Formula	Symmetry	System	Theory	Remark	Base-10 logarithm of the mass-action constant for pair formation at 100 °C (dilute solution, concentrations per host atom)	Base-10 logarithm of the mass-action constant for pair formation at 400 °C (dilute solution, concentrations per host atom)
metallic rhodium	Fm-3m	Cu_Rh-O_i pair, supercell, N_sites = 108	DFT (r2SCAN)	not checked against measurements; only an order of magnitude, with no vibrational entropy	5.2	3.2
copper	Fm-3m	substitutional-interstitial V-O pair (V on the Cu site), supercell, N_sites = 108	DFT (r2SCAN)	not checked against measurements; only an order of magnitude, with no vibrational entropy	14.8	8.5
molybdenum	Im-3m	interstitial-substitutional O-S pair (S on the Mo site), supercell, N_sites = 108	DFT (r2SCAN)	not checked against measurements; the interaction reaches far, so further shells and periodic images may matter; only an order of magnitude, with no vibrational entropy	24.0	13.1
Ru	P63/mmc	Al-Cl pair (Al on Ru's site and Cl off-centre on a vacant Ru site), 96-site supercell	RPBE on rescaled r²SCAN geometries	not checked against measurements; may include binding to the vacancy beside Cl; the interaction reaches far, so further shells and periodic images may matter; only an order of magnitude, with no vibrational entropy	3.7	2.5